Computed values

1. double perovskite Ba₂DySbO₆: DFT (PBEsol) maximum spin magnetic moment on a single atom 4.819 Bohr magnetons
2. VAlO₃ [P6₃/mmc], two-up, two-down spin sequence: r2SCAN meta-GGA maximum spin magnetic moment on a single atom 1.868 Bohr magnetons, energy relative to the ferromagnetically initialized solution 0.203 meV per V atom
3. PbFe₂Cl₆ [P3̄1m]: HSE06 hybrid DFT maximum spin magnetic moment on a single atom 3.657 Bohr magnetons
4. UO₂Br [Cmcm]: HSE06+D3(BJ) maximum spin magnetic moment on a single atom 0.841 Bohr magnetons
5. Gd2TaNbO8 [P2]: r2SCAN meta-GGA maximum spin magnetic moment on a single atom 6.750 Bohr magnetons, median photon energy of the optical transitions 8.830 eV
6. BaMnOsO6 [P312], -4.5% biaxial strain in the (0001) plane: HSE06 hybrid DFT (remark: doubtful) maximum spin magnetic moment on a single atom 2.506 Bohr magnetons
7. Li₂MnCl₄ [I4̄], 120-degree spiral spin configuration: HSE06 hybrid DFT maximum spin magnetic moment on a single atom 4.511 Bohr magnetons, energy difference ΔE with respect to the FM-initialised solution -0.661 meV per Mn atom
8. V₃GaO₈ [Cm], in the ferromagnetic phase: SCAN maximum spin magnetic moment on a single atom 0.993 Bohr magnetons